{"formula": "amorphous In-Zn-O with In:Zn = 1:1", "case": "O atom (bonded to 2 In and 1 Zn at 1.96 to 2.14 Å), quenched structure 1, no defects", "xc": "HSE06 on r2SCAN geometries", "remark": "such values missed their lab check; a learned potential made the glass", "¹⁷O quadrupole coupling C_Q (eQV_zz/h) [MHz]": 4.60}
{"formula": "fluorine-doped silicate glass (SiOF) with 7 at% F (Si36F8O68 supercell)", "case": "one Kr atom, energetically preferred site in one glass model, centered 3.3 Å from the nearest atom of the unperturbed network, closest approach Kr–F at 3.32 Å, guest at rest", "xc": "r2SCAN+rVV10", "remark": "the glass is a bond-switching model", "atoms-in-molecules (AIM) charge on krypton [e]": 0.02, "maximum atomic displacement of the glass [Å]": 0.03, "host strain energy [eV]": 0.00}
{"formula": "diamond cubic silicon", "case": "Ge–Zn defect pair (Ge_Si–Zn_Si), charge +1, spin 3/2, about C3v symmetry, nucleus: Si with 4 Si at 2.35 to 2.36 Å, 3.82 Å from the atom with the most spin, mean of 3 alike", "xc": "PBEsol on HSE06 geometries", "remark": "the ground state is unsure; probably depends on the cell's size; sensitive to the k-mesh; the isotropic part lacks core polarization", "isotropic ²⁹Si hyperfine parameter A_iso [MHz]": -0.87, "²⁹Si dipolar hyperfine coupling T (A∥ = a_iso + 2T) [MHz]": -1.08}
{"formula": "gaseous MoOCl(OiPr)", "case": "name: chloro(isopropoxo)oxomolybdenum", "xc": "PBE0-D3(BJ)//ωB97X-D3(BJ)", "remark": "not checked against measurements", "IP_vert [eV]": 8.39, "IP_ad [eV]": 7.95, "vertical electron affinity EA_v [eV]": 1.22, "adiabatic electron affinity (AEA) [eV]": 1.38, "negative-ion vertical detachment energy [eV]": 1.53}